Simulation summary

DFT-LDA predicts that YLi2O6I (R-3) (at 8 GPa) has an average ε_∞ of 3.651, an isotropically averaged refractive index n(λ → ∞) of 1.911 and a double refraction (n_e − n_o) of 0.035.